DFT results

Q: What does r²SCAN give for Ge_Si in LaMo₂Si₂C in P4/mmm, #123 (1 in every 8 substituted)?
A: The DOS within ~0.4 eV of EF is 0.471 states/eV per atom.

Q: What does r²SCAN give for a neutral O vacancy (next to 1 Mn, 3 Na and 2 Sn) in Na2MnSnO4 in P2/m (32-atom cell)?
A: The DOS within ~0.4 eV of EF is 0.091 states/eV per atom, the spin polarisation of the electronic states near the Fermi level is 29.03 %, the total spin moment ms of the cell is 18.1 Bohr magnetons and the maximum atom-resolved spin moment is 4.314 Bohr magnetons.

Task: estimate the OFR2 result for Bi_Ta in Ba₃Ta₄O₁₂ in Im-3m, #229 (1 in every 8 substituted).
Answer: DOS within ~0.4 eV of EF 0.095 states/eV per atom

Q: What does r²SCAN+SOC give for Cd_Al in Ca₂AlO₄ in I4/mmm, #139 (1 in every 5 substituted)?
A: The DOS within ~0.4 eV of EF is 0.526 states/eV per atom.

Task: estimate the r²SCAN result for a neutral Ta vacancy in TaPt in P4/nmm (32-atom cell).
Answer: DOS within ~0.4 eV of EF 0.516 states/eV per atom

Q: What does LDA give for Y_La (next to 3 S and 3 Se) in La₈AsSe₄S₃ in R-3m, #166 (1 in every 16 substituted)?
A: The DOS within ~0.4 eV of EF is 0.531 states/eV per atom.

Q: What does HSEsol give for Y₂GaSnGe in Cm, #8?
A: The DOS within ~0.4 eV of EF is 0.398 states/eV per atom and the excess enthalpy over a mechanical mixture of Immm Y₂GaGe₂ and Immm Y₂GaSn₂ is 21.40 meV/atom.

Task: estimate the BEEF-vdW result for Ga substituting for Al (site 4 of 7) in WAl4 in Cm (1 in 24).
Answer: DOS within ~0.4 eV of EF 0.336 states/eV per atom

Q: What does WC give for Y_Pt in Cr3Si-type Nb₃Pt (1 in every 8 substituted)?
A: The DOS within ~0.4 eV of EF is 1.073 states/eV per atom.

Task: estimate the GGA-PBEsol result for Scᵢ× in Ca₄Y₃ScTe₈ in R-3m, #166 (supercell size: 32 atoms).
Answer: DOS within ~0.4 eV of EF 0.514 states/eV per atom

Task: estimate the HSE result for V_Se× (next to 3 Cu and 1 Si) in Cu₂SiSe₃ in Imm2, #44 (supercell size: 30 atoms).
Answer: DOS within ~0.4 eV of EF 0.012 states/eV per atom

Task: estimate the TM result for a neutral N vacancy in Ta2NbV3N6 in P-6 (36-atom cell).
Answer: DOS within ~0.4 eV of EF 0.344 states/eV per atom

Task: estimate the GGA-PBEsol result for Nb_Ta in TiTaCo₅Pt in Pmm2, #25 (1 in every 4 substituted).
Answer: DOS within ~0.4 eV of EF 1.067 states/eV per atom

Q: What does r²SCAN+D3(BJ) give for Se_Te× (site 2 of 3) in Ta₂Pt₂Se₅Te₃ in P3m1, #156 (supercell size: 36 atoms)?
A: The DOS within ~0.4 eV of EF is 0.389 states/eV per atom.

Q: What does vdW-DF-C09 give for Pt6Cu3NiAl6 in I4mm?
A: The DOS within ~0.4 eV of EF is 0.380 states/eV per atom.

Q: What does WC give for Sn_Ta in TaZnAl₂ in P4/mmm, #123 (1 in every 8 substituted)?
A: The DOS within ~0.4 eV of EF is 0.414 states/eV per atom.